Computed values

Ti2AgAu (space group Pmm2), 1 + 1 superlattice | EAM (force field) | V/N 18 Å³/atom